Calculated properties

Within PET-OMat-S (machine-learned potential), the (100) surface plane of Li2ZnSiS4 [I-4] (11.1 Å film) is found to have a surface energy of 0.51 J m-2.
Within PET-OMAD-S (machine-learned potential), a neutral Mg vacancy (site 1 of 2) in Mg3Pb4Se7 [C2/m] (42-atom cell, from the pure elements) is found to have a formation enthalpy of 2.62 eV.
The (001) surface of Hf2CuGe2 [C2/m] (8.6 Å film) was studied in GGA-PBEsol, where its surface energy equals 1.95 J m-2.
The (100) surface of TiRh5Zn2 [I4/mmm] (7.8 Å film) was studied in HSE, where its electronic DOS in a window of about ±0.2 eV centered on the Fermi energy equals 0.491 states/eV per atom.
FeCo2Pt5Ni2 [P4/mmm] was studied in SevenNet-l3i5 (machine-learned potential), where its elastic stiffness constant C44 equals 130.3 GPa, its Poisson's ratio (Voigt–Reuss–Hill average) equals 0.325, its longitudinal sound velocity vl (polycrystalline) equals 4.941 km/s, its isotropic aggregate VS equals 2.518 km/s and its Debye temperature (elastic) equals 355.6 K.
The (110) surface plane of CoNiCuAl3 [P4mm] (6.1 Å film) was studied in HSE (remark: doubtful), where its WF equals 4.74 eV.
Within r²SCAN, NiRhCo8Pt [Cm] is found to have a mean Rh–neighbor distance (12 nearest neighbors) of 2.553 Å and a mean Ni–neighbor distance (12 nearest neighbors) of 2.519 Å.
Within HISS+SOC, the (110) surface plane of ScTiIrNi [F-43m] (4.4 Å film) (remark: doubtful: it includes the strain energy of another functional's geometry) is found to have a surface energy of 1.57 J m-2.